crystal & space group & case & method & remark & result & experiment \\
\hline
Ru₅Pt & Pmmn, No. 59 & (010) surface plane, d_slab = 12.9 Å & DFT (r2SCAN) & - & N(E) within ~0.2 eV of EF 1.179 states/eV per atom & - \\
Co₂PtPdSi₄ & Pm, No. 6 & neutral V_Co defect (next to 2 Co, 2 Pt and 6 Si), 32-atom simulation cell & DFT-PBE & - & N(E) within ~0.4 eV of EF 0.314 states/eV per atom & - \\
AgAl₅ & C2/m, No. 12 & (100) surface plane, d_slab = 21.0 Å & optB86b-vdW & - & computed energy band gap 0.00 eV & - \\
BiSbSeTe2 & - & sheet & hybrid DFT (HSE06) & - & computed widest band gap in the vicinity of the Fermi level 1.095 eV; computed energy of the lowest unoccupied state relative to the highest occupied state 1.095 eV & - \\
ordered PdGe₀.₂₅Si₀.₇₅ & Pm, No. 6 & - & DFT-PBE & - & mean atomic volume 15.4 Å^3/atom & - \\
alpha-calcium fluoride & - & neutral Fᵢ defect, 24-atom simulation cell & PW91 & - & computed widest band gap in the vicinity of the Fermi level 7.405 eV; computed energy of the lowest unoccupied state relative to the highest occupied state 0.000 eV & undoped CaF2 (Fm-3m): band gap 11.8 eV \\
Ga2AlN3 & Cmc21 & Ge substituting for Al, 1 in 4 & DFT-PBEsol & - & substitutional energy 4.20 eV & - \\
GeBi₂S₂Te₂ & - & P_S defect (6-fold site) in a sheet, 1/8 substitution & revTPSS & doubtful: the moment doesn't fit the electron count, so bands are partly filled on this k-mesh & computed widest band gap in the vicinity of the Fermi level 0.204 eV; computed energy of the lowest unoccupied state relative to the highest occupied state 0.000 eV & - \\